Computed values

HSE gives Be_Zr in monoclinic zirconium oxide (P21/c) (net magnetization 1 μB (q = -1), 0 μB (q = -2)) (remark: it has rearranged away from the named sites; one charge is never the lowest (negative U); from an extrapolated curve; such barriers missed their lab check, and real ones can be far lower) a Marcus barrier for conduction-band electron capture by the -1 charge state of 1.66 eV. DD-r²SCAN predicts that the (Va_Ga–Fe_Ga) defect complex in hexagonal gallium mononitride (net magnetization 2 μB (q = 0), 3 μB (q = -1)) (remark: the spin is unsure; may be a broken-symmetry spin state; the carrier changes its orbital on the way; the carrier moves to other atoms on the way, and a lower barrier may exist; such barriers missed their lab check, and real ones can be far lower) has a Marcus barrier for hole capture in charge state -1 of 0.72 eV.